Simulation summary

interstitial O atom in the vicinity of the a-SiO<sub>2</sub>/a-InGaZnO<sub>4</sub> interface, 4.7 Å from interface 1 inside amorphous InGaZnO<sub>4</sub>, coordinated by 1 Ga + 1 In + 1 O in the +2 charge state and by 2 Ga + 2 In in the -2 state; r2SCAN (remark: one site in one model; a metastable level in HSE06; the glass itself may hold the carrier; its depth differs with its charge; the same calculation in HSE06 missed its lab check); (+2/+1) charge transition level above the a-InGaZnO<sub>4</sub> VBM 0.13 eV